Calculated properties

We ran PBEsol on USn$_{3}$ in P4/mmm (+1.5% isotropic strain within the (110) plane) and found that its magnetization M is 0.00 μB/atom.

When MgZn$_{5}$Se$_{2}$Te$_{4}$ in P3m1 is calculated with PBEsol, the mass density is 5.272 g cm⁻³, the average nearest-neighbor distance ⟨d$_{NN}$⟩ is 2.554 Å, the unit cell dimension a is 4.210 Å, the length of lattice vector c is 20.92 Å and the mean Zn-site bond distance (CN = 4) is 2.568 Å.

We ran PET-OMat-S (machine-learned potential) on Ru$_{4}$FeAl$_{3}$ in P4/mmm and found that its formation energy from the elements is -0.48 eV atom⁻¹.

We ran MACE-MPA-0 (machine-learned potential) on NaNbSe2 in P-6m2 and found that its formation energy from the elements is -1.01 eV atom⁻¹.

We ran r2SCAN on Be$_{3}$HgZn$_{3}$S$_{7}$ in R3m and found that its electron band mass is 0.39 mₑ.

When Au$_{2}$ZnGa$_{3}$ in P$\bar{4}$m2 is calculated with optB88-vdW (remark: doubtful: it includes the strain energy of another functional's geometry), the energy relative to the Pn$\bar{3}$m ordering is -9.155 meV/atom.

We ran PBEsol+DMFT on CrZnO$_{2}$ in R$\bar{3}$m and found that its largest long-lived d-shell local moment in the paramagnetic state is 2.889 Bohr magnetons and its instantaneous d-shell moment (maximum over sites) is 3.043 Bohr magnetons.

When CaHF (calcium fluoride hydride) in Pmmn is calculated with GW (G₀W₀@PBE), the onset of the high-absorption region (α ≥ 10/μm) is 6.624 eV, the R(589 nm) is 5.236 %, the 589 nm refractive index is 1.593, the extinction coefficient at 589 nm is 0.000, the 193 nm refractive index is 2.010 and the extinction coefficient at 193 nm is 0.084.